{"compound": "Au₂CaBaAs₂", "space_group": "P3̄m1", "system": "(112̄0) surface plane, thickness t = 11.1 Å", "method": "GGA-PBEsol", "specific surface energy [J/m^2]": 0.8}
{"compound": "Sn₃Au₃Sr", "space_group": "Pmmn", "system": "(001) surface plane, thickness t = 9.5 Å", "method": "HSE", "remark": "doubtful: it includes the strain energy of another functional's geometry", "specific surface energy [J/m^2]": 0.5}
{"compound": "IrFe₅", "space_group": "Cmmm", "system": "(100) surface plane, thickness t = 4.0 Å", "method": "SevenNet-0 (machine-learned potential)", "specific surface energy [J/m^2]": 2.0}
{"compound": "Ga₄NP₃", "space_group": "P3m1", "system": "(112̄0) surface plane, thickness t = 5.5 Å", "method": "r²SCAN", "specific surface energy [J/m^2]": 0.7}
{"compound": "Cd₂BeSeTe₂", "space_group": "I4̄m2", "system": "(100) surface plane, thickness t = 4.2 Å", "method": "PET-OMat-S (machine-learned potential)", "specific surface energy [J/m^2]": 0.2}
{"compound": "NaAlI4", "space_group": "I-4", "system": "(100) surface, 17.8 Å film", "method": "GGA-PBEsol", "specific surface energy [J/m^2]": 0.0}
{"compound": "Zn₂LaBaSi₂", "space_group": "P3̄m1", "system": "(112̄0) surface plane, thickness t = 8.5 Å", "method": "r2SCAN+SOC", "specific surface energy [J/m^2]": 1.1}
{"compound": "InRh₂Np₂", "space_group": "P4/mbm", "system": "(100) surface plane, thickness t = 3.7 Å", "method": "MACE-MPA-0 (machine-learned potential)", "specific surface energy [J/m^2]": 1.4}